Measurements on ZnTe (F-43m) find a formation enthalpy of -117.57 kJ/mol, or -0.60927 eV/atom. AM05 gives ZnTe [P6$_{3}$mc] (started as P63mc (form 2)) a formation energy of -0.3 eV/atom. MACE-MPA-0 (machine-learned potential) predicts that RuCo3 [P-6m2] has a formation energy of 0.1 eV/atom. DFT (PBE) gives ordered Ga$_{0.5}$Sc$_{0.5}$N [C2/m] a formation energy of -0.9 eV/atom. vdW-DF2 gives Ta$_{2}$La$_{2}$O$_{9}$ [C2/m] a formation energy of -3.2 eV/atom. DFT (PBE) predicts that CsSbP$_{2}$ [Fd-3m] has a formation energy of 0.4 eV/atom. DFT (PBEsol) gives In$_{3}$Au$_{2}$Co [P3m1] a formation energy of 0.2 eV/atom. DFT (PBE) predicts that Sn$_{3}$PtCo$_{2}$Sc$_{3}$ [P-62m] has a formation energy of -0.6 eV/atom. DFT (PBEsol) predicts that NiCo$_{8}$Mn [P3m1] (remark: doubtful) has a formation energy of 0.0 eV/atom. PBE+D3(BJ) predicts that MoReS2Se2 [P3m1] has a formation energy of -0.6 eV/atom. rev-vdW-DF2 predicts that SnPbSSe [Amm2] has a formation energy of -0.5 eV/atom. DFT (PBEsol) gives PtPdS$_{2}$ [P-3m1] a formation energy of -0.2 eV/atom. DFT (PBE) predicts that ordered SnS$_{0.25}$Se$_{0.75}$ [Pmmm] has a formation energy of -0.4 eV/atom. r2SCAN+rVV10 predicts that Pb2LaNbO6 [Pmm2] has a formation energy of -2.5 eV/atom. DFT (PBE) gives Al$_{3}$MnDy [P4/mmm] a formation energy of -0.3 eV/atom. SCAN predicts that InGaAsN [R3m] (remark: doubtful: it includes the strain energy of another functional's geometry) has a formation energy of 0.2 eV/atom. DFT (PBEsol) gives TiGa$_{2}$SrO$_{6}$ [R32] a formation energy of -2.3 eV/atom.